Formula  Symmetry  Case  Functional  Substitutional energy [eV]
CdI2-type SnSe2  -  Si incorporated on the Se sublattice (Si_Se), 1 out of 18  DFT-LDA  1.49
V2GaC  P63/mmc  Hg substituting for Ga, 1 in 8  GGA-PBEsol  1.04
thallium indium titanium fluoride (TlInTiF6)  Cm  Cl incorporated on the F sublattice (Cl_F) (site 3 of 4), 1 out of 24  HSE  2.10
Y2Pt4Ga3Si  C222  In substituting for Ga (4-fold site), 1 in 9  HSE  1.07
Na3NiF6  P21/c  Cl substituting for F (site 2 of 3), 1 in 24  GGA-PBEsol  2.13
Zn3Ga2Ge3N8  Cmm2  In incorporated on the Ge sublattice (In_Ge) (site 2 of 2), 1 out of 6  r2SCAN+SOC  1.27
intermetallic SrAu4CuGa2  R-3m  Li incorporated on the Cu sublattice (Li_Cu), 1 out of 4  PET-OMAD-S (machine-learned potential)  -1.19
magnesium yttrium copper germanide (Mg2YCu2Ge2)  R-3m  Si incorporated on the Ge sublattice (Si_Ge), 1 out of 14  r²SCAN  0.02